First-principles data

Calculations on ordered Hf₀.₅Ti₀.₅GeO₄ in Pmmm with HSE12+SOC yield a theoretical widest band gap in the vicinity of the Fermi level of 3.542 eV and a theoretical electronic gap between occupied and empty levels of 3.542 eV. Calculations on a Bi substitutional on Sb (Bi_Sb) (next to 1 Al and 3 In) in ordered In₀.₅Al₀.₅P₀.₅Sb₀.₅ in P3m1 (substituted fraction x = 1/18) with r²SCAN50 yield a theoretical widest band gap in the vicinity of the Fermi level of 2.733 eV and a theoretical electronic gap between occupied and empty levels of 2.733 eV. With HSE06+D3(BJ), we obtain for Te substituting for Se (site 3 of 3) in Ge2SSe3 in Cm (5.56% Te) a theoretical widest band gap in the vicinity of the Fermi level of 1.759 eV and a theoretical electronic gap between occupied and empty levels of 1.759 eV. Calculations on a Sb substitutional on Se (Sb_Se) (site 1 of 2) in a sheet of ReSeTe (substituted fraction x = 1/12) with hybrid DFT (HSE06) yield a theoretical widest band gap in the vicinity of the Fermi level of 1.254 eV and a theoretical electronic gap between occupied and empty levels of 0.000 eV.